CH$_5$NSe$_2$ in #7, pressure: 4 GPa by DFT (LDA) -> volume 11.0 Å³ per atom